When KMnRhCl6 (P312) is calculated with r2SCAN+U+rVV10, the valence-band effective DOS at 300 K is 6.5e+20 cm^-3, the energy separation to the next valence band of the same spin is 0.01 eV and the depth of the opposite-spin valence-band top below the VBM is 0.18 eV.
We ran r2SCAN meta-GGA on BBaPd4 (Pnma, #62) and found that its barium 5p occupation number per atom is 5.9, its occupied Ba 5p band center relative to the Fermi level is -13.38 eV, its palladium 4d occupation number per atom is 9.3, its occupied Pd 4d band center relative to the Fermi level is -3.00 eV, its boron 2p occupation number per atom is 2.3 and its occupied B 2p band center relative to the Fermi level is -4.47 eV.